Simulation summary

low-density non-crystalline InGaZnO₄ (mass density 5.24 g/cm³), O atom (bonded to 4 In; 3.36 Å from the defect) at interstitial H (charge -1; as a hydroxyl; nearest metals Ga at 2.5 Å, In at 2.6 Å, In at 2.9 Å, Ga at 2.9 Å and In at 3.0 Å) by r²SCAN (remark: not checked against measurements; a learned potential made the glass; metals trap two of the electrons, and in HSE06 such forms are almost never as stable as charge +1; includes a lasting rearrangement of the glass; without the cell's charged background, about 0.2 eV higher per unit of positive charge; with the core hole its sign may differ) → O 1s binding energy shift in the initial-state approximation, relative to the O mean in the pristine film 0.00 eV, ΔE_B(O 1s, initial state) with respect to the same site in the defect-free cell 0.00 eV
amorphous phase of In-Ga-Zn-O with 1:3:2 cation stoichiometry, O atom (bonded to 1 Ga and 2 Zn; 3.22 Å from the defect) at an O vacancy holding two H (charge 0; as two H on metals; the missing O was bonded to 1 Ga and 3 Zn; nearest metals Ga at 1.8 Å, Zn at 2.0 Å, Zn at 2.2 Å, Zn at 2.2 Å and Ga at 3.0 Å) by r²SCAN (remark: not checked against measurements; a learned potential made the glass; with the core hole its sign may differ) → O 1s binding energy shift in the initial-state approximation, relative to the O mean in the pristine film -0.12 eV, ΔE_B(O 1s, initial state) with respect to the same site in the defect-free cell 0.17 eV
amorphous phase of In-Ga-Zn-O with 3:1:2 cation stoichiometry, O atom (of a hydroxyl; neighbours Zn at 1.97 Å (which has 5 O), In at 2.31 Å (5 O), In at 2.34 Å (5 O); H at 0.998 Å; 1.0 Å from the defect) at interstitial H (charge +1; as a hydroxyl; nearest metals Zn at 2.3 Å, Zn at 2.3 Å, In at 2.6 Å, In at 2.9 Å and In at 3.0 Å) by r²SCAN (remark: not checked against measurements; a learned potential made the glass; without the cell's charged background, about 0.2 eV higher per unit of positive charge; with the core hole its sign may differ) → O 1s binding energy shift in the initial-state approximation, relative to the O mean in the pristine film 0.92 eV, ΔE_B(O 1s, initial state) with respect to the same site in the defect-free cell 1.04 eV
amorphous phase of In-Ga-Zn-O with 2:1:1 cation stoichiometry, O atom (neighbours Zn at 1.89 Å (which has 3 O), Zn at 2.00 Å (4 O), In at 2.11 Å (5 O), In at 2.26 Å (6 O); 2.7 Å from the defect) at an O vacancy holding one H (charge +1; as H on metal; the missing O was bonded to 2 In and 2 Zn; nearest metals Zn at 2.0 Å, In at 2.2 Å, In at 2.2 Å, Zn at 2.5 Å and Zn at 3.5 Å) by r²SCAN (remark: not checked against measurements; a learned potential made the glass; without the cell's charged background, about 0.2 eV higher per unit of positive charge; with the core hole its sign may differ) → O 1s binding energy shift in the initial-state approximation, relative to the O mean in the pristine film 0.88 eV, ΔE_B(O 1s, initial state) with respect to the same site in the defect-free cell 0.60 eV
amorphous In-Ga mixed oxide with a molar In-to-Ga ratio of 3:1, O atom (bonded to 2 In and 1 Ga; to 3 In and 1 Ga without the defect; 2.05 Å from the defect) at an O vacancy (charge 0; the missing O was bonded to 4 In; nearest metals In at 1.9 Å, In at 2.1 Å, In at 2.3 Å, In at 3.0 Å and Ga at 3.2 Å) by r²SCAN (remark: not checked against measurements; a learned potential made the glass; it may ionize in a larger cell; with the core hole its sign may differ) → O 1s binding energy shift in the initial-state approximation, relative to the O mean in the pristine film 0.17 eV, ΔE_B(O 1s, initial state) with respect to the same site in the defect-free cell 0.14 eV
amorphous In2O3, O atom (bonded to 3 In; 3.12 Å from the defect) at an O vacancy (charge +2; the missing O was bonded to 4 In; nearest metals In at 2.2 Å, In at 2.3 Å, In at 2.3 Å, In at 2.7 Å and In at 3.6 Å) by r²SCAN (remark: not checked against measurements; a learned potential made the glass; includes a lasting rearrangement of the glass; without the cell's charged background, about 0.2 eV higher per unit of positive charge; with the core hole its sign may differ) → O 1s binding energy shift in the initial-state approximation, relative to the O mean in the pristine film 0.12 eV, ΔE_B(O 1s, initial state) with respect to the same site in the defect-free cell -0.11 eV